Computed values

According to HSE06 + one-dimensional multiphonon theory, the complex formed by a monovacancy and a substitutional Ge impurity in diamond cubic silicon (Fd-3m) (net spin 0 μB at charge 0 and 1 μB at charge -1, in a metastable form at charge -1) (remark: the spin is unsure; from an extrapolated curve; such values missed their lab check badly, and real capture can be far faster) has a σn(T = 300 K) for direct multiphonon capture of an electron at a defect of charge 0 of 1e-15 cm², a σn(T = 150 K) for direct multiphonon capture of an electron at a defect of charge 0 of 4.8e-16 cm², a σn(T = 450 K) for direct multiphonon capture of an electron at a defect of charge 0 of 1.2e-15 cm², a nonradiative electron capture coefficient at 300 K, direct multiphonon emission, for a center initially in charge state 0 of 2.1e-08 cm³/s and a local Arrhenius activation energy of the electron-capture cross-section σn at about 300 K, trap charge 0 before capture of 0.02 eV.
According to HSE06, B-site Mo in cubic boron arsenide (F-43m) (remark: less sure for a partly filled d or f shell) has an ε(0/+) − Ev of 0.60 eV, an Ec − ε(0/+) of 1.23 eV, an ε(−/0) − Ev of 1.28 eV and an Ec − ε(−/0) of 0.54 eV.
According to LDA, a parallel bilayer of PtS2 on HfS2 midway between AbC AbC and AbC BcA stacking (sites lettered from the bottom, anions in capitals, strained to a common lattice) (remark: not checked against measurements) has a stacking energy relative to AbC AbC of 42.99 meV per unit cell, an interlayer separation measured between the facing planes of atoms of 2.915 Å and an electrostatic potential jump from the vacuum below to the vacuum above of -19.6 mV.
According to CCSD(T)//ωB97X-D3(BJ), the electron-attachment-induced cleavage of vapor-phase SiFCl2Br into neutral SiFCl2 and the atomic bromine anion (remark: not checked against measurements) has a thermochemical threshold at 0 K of 0.78 eV.